Simulation summary

We ran PBE+D3 on AuInSn (space group R-3m) (remark: doubtful: it includes the strain energy of another functional's geometry) and found that its formation enthalpy is -0.16 eV/atom. When Zr4AuP (space group No. 124) is calculated with PET-OMAD-S (machine-learned potential), the formation enthalpy is -0.76 eV/atom. In the lab, ZnSe (F-43m) shows a formation enthalpy of -163.2 kJ/mol (298 K). When wurtzite ZnSe is calculated with DFT (r2SCAN) (remark: doubtful: it includes the strain energy of another functional's geometry), the formation enthalpy is -0.85 eV/atom. We ran MACE-MPA-0 (machine-learned potential) on Au3AgIn (space group P3m1) and found that its formation enthalpy is -0.07 eV/atom. We ran DFT (PBE) on TaWSSe3 (space group No. 156) (remark: doubtful: it includes the strain energy of another functional's geometry) and found that its formation enthalpy is -0.72 eV/atom. We ran DFT (LDA) on a 2D sheet of BiSbSe3 (remark: doubtful: it includes the strain energy of another functional's geometry) and found that its formation enthalpy is -0.23 eV/atom. We ran PET-OMat-S (machine-learned potential) on Y3Si2I (space group No. 164) and found that its formation enthalpy is -0.85 eV/atom. We ran DFT (PBE) on MgGeTiSnO6 (space group No. 146) and found that its formation enthalpy is -2.10 eV/atom. When NbTa3O8 (space group No. 12) is calculated with DFT (PBEsol), the formation enthalpy is -2.68 eV/atom. We ran DFT (PBEsol) on ZnTa3Ga (space group Cmmm) and found that its formation enthalpy is -0.14 eV/atom. We ran DFT (PBE) on Al2SbAs (space group No. 115) (remark: doubtful: it includes the strain energy of another functional's geometry) and found that its formation enthalpy is -0.30 eV/atom. When Sn2GeSi21 (space group No. 8) is calculated with DFT (PBEsol), the formation enthalpy is 0.06 eV/atom.